Computed values

Calculations on Na2 Ni1 O4 Ti1 (P2/m) with r2SCAN, with HSE06's ε∞ yield a highest Γ-point phonon frequency including LO–TO splitting of 719 cm^-1.
With r2SCAN+U, we obtain for Cu2 Hg1 O4 Rb4 (Pmna) a density of 4.85 g/cm^3 and a formation energy with respect to competing phases of 52 meV atom⁻¹.
Calculations on ZrSiO4 (Cmcm) (temperature: 300) with Boltzmann equation in r2SCAN yield a directionally averaged lattice thermal conductivity κ_L at room temperature from the r2SCAN phonon BTE of 6.51 W/(m·K), a lowest directional κ_L at room temperature (r2SCAN) of 3.84 W/(m·K), a maximum-to-minimum directional phonon thermal conductivity ratio at room temperature from the r²SCAN functional of 2.1, an average frequency-normalised phonon broadening at room temperature at the r2SCAN level of 2.5 % and a wave-like tunneling fraction of the lattice thermal conductivity at room temperature from the Boltzmann transport equation with r2SCAN of 5.22 %. When ZrSiO4 (zircon, I41/amd) is measured, the thermal conductivity is 0.05 W/(cm K) (ceramic).
Calculations on RbAsP2O7 (C2) with r²SCAN yield a density of 3.20 g/cm^3, a formation energy with respect to competing phases of 41 meV atom⁻¹ and an energy of cohesion of 4.84 eV per atom.